{"formula": "iron indium oxide (Fe17InO24)", "sg": "#44", "xc": "r2SCAN+U", "electron effective mass [mₑ]": 2.80}
{"formula": "barium calcium magnesium chloride (BaCaMgCl6)", "sg": "#163", "xc": "r2SCAN+rVV10", "electron effective mass [mₑ]": 0.74}
{"formula": "Li5SbS3I2", "sg": "#58", "xc": "DFT (r2SCAN)", "electron effective mass [mₑ]": 0.63}
{"formula": "Rb3Mn2I2Br5", "sg": "#139", "xc": "r2SCAN+U+rVV10", "electron effective mass [mₑ]": 0.45}